First-principles data

DD-PBE0 run on single O2 molecule in an interstitial position in amorphous InGaZnO4 cooled from the melt at 3 K/ps, at a void-edge site hosting molecular O2 (S = 1) at q = 0, neither O coordinated to a metal (remark: a learned potential made the glass; not checked against measurements, and a related check on crystals missed; one site in one model) finished: (0/-2) CTL below the CBM = 0.68 eV, (0/-1) CTL below the CBM = 0.82 eV, (-1/-2) CTL below the CBM = 0.54 eV
r2SCAN+rVV10 run on a free-standing (100) film of 8 cation layers cut from anatase (I41/amd) TiO2, 2×1 cell, with 7 H2O taken up on each face per 72 Å² cell (remark: not checked against measurements) finished: surface stress component parallel to the 7.55 Å lattice vector (positive = tensile) = 0.92 N/m, surface stress component perpendicular to the 7.55 Å axis (positive in tension) = 0.98 N/m, magnitude of the surface shear stress along the 7.55 Å cell edge = 0.00 N/m
r²SCAN run on amorphous In-Ga oxide (In:Ga = 3:1), O atom (bonded to 3 In; 2.57 Å from the defect) at interstitial H (charge -1; as a hydroxyl; nearest metals In at 2.6 Å, In at 2.8 Å, In at 2.8 Å, In at 2.9 Å and Ga at 3.0 Å) (remark: not checked against measurements; a learned potential made the glass; the structure isn't a minimum in HSE06; it may ionize in a larger cell; metals trap two of the electrons, and in HSE06 such forms are almost never as stable as charge +1; includes a lasting rearrangement of the glass; without the cell's charged background, about 0.2 eV higher per unit of positive charge; with the core hole its sign may differ) finished: initial-state O 1s binding energy relative to the average for oxygen in the defect-free film = 0.06 eV, initial-state O 1s core-level binding energy shift relative to the same atom in the defect-free structure = 0.27 eV
rev-vdW-DF2//r2SCAN+rVV10 run on amorphous SiO2 with 4.1 OH per nm², reaction O-H* + Ru(tmm)(CO)3 → O-Ru(CO)3(tmm·H)* (Ru(tmm)(CO)3 = tricarbonyl(trimethylenemethane)ruthenium) at a full inhibitor layer of (tert-butyl)(dimethylamino)dimethylsilane (bound by SiMe2(tBu)(NMe2) + H* → SiC6H15* + C2H7N; 2.1 per nm²), 1.45 nm² cell (remark: not checked against measurements; from a constrained structure, not a true saddle; one patch of a glass that a learned potential made; the slab has a lower form) finished: saddle-point energy relative to the isolated reactants = 1.21 eV, activation energy Ea referenced to the adsorbed state = 1.79 eV, change in transition-state energy on inhibition, inhibited minus uninhibited, most favourable site on each surface = 0.97 eV
PW6B95-D3(BJ)//ωB97X-D3(BJ) run on gas-phase oxidative addition Ir(MeCp) + HCl → IrH(MeCp)Cl (remark: the same calculation in ωB97M-V missed its lab check on transition metals' reaction enthalpies; strong spin-orbit coupling is left out) finished: enthalpy of reaction at 298 K = -346.7 kJ mol⁻¹
r2SCAN+rVV10 run on wurtzite-type GaN with gadolinium substituted on 8.33% of the cation sites, (0001) film, 0% biaxial strain, one Ga44Gd4N48 SQS (remark: not checked against measurements) finished: ε⊥^S (static, E ⊥ c) = 10.22, ε∥(0) for E ∥ c at fixed strain = 11.61
rev-vdW-DF2//r2SCAN+rVV10 run on Si0.5Ge0.5(100)-(2×1) surface, each dimer atom capped by one Cl, etch step (*Ge)(*Si)SiCl2 + HCl(g) → (*Si)SiCl3 + *GeH (HCl breaking the Si-Ge back bond; once the site has reacted with 1 Cl2), 1.22 nm² supercell (remark: not checked against measurements; includes the strain of a crowded layer; one random arrangement of the alloy; other bonds change too) finished: reaction energy referenced to the separated reactants = 0.40 eV
transition-state theory on HSE06-D3(BJ)//r2SCAN+rVV10 run on clean Ge(001)-(2×1), reaction AsH3(g) → AsH2* + H* (dissociative adsorption) at neighbouring atoms of two dimers in one row (bare Ge and bare Ge), 2.56 nm² supercell (remark: r2SCAN+rVV10 missed its lab check on barriers) finished: log10 of the rate coefficient in s⁻¹ for crossing the barrier out of the adsorbed state at 300 °C = 8.4, log10 of the rate coefficient in s⁻¹ for crossing the barrier out of the adsorbed state at 400 °C = 9.0, log10 of the rate coefficient in s⁻¹ for crossing the barrier out of the adsorbed state at 500 °C = 9.4